First-principles data

compound & symmetry & theory & frequency of the highest polar LO mode [cm^-1] \\
\hline
NbVO4 & C2/m & r²SCAN+U and HSE06 & 964 \\
BaTi4(PO4)6 & R-3 & r2SCAN & 1238 \\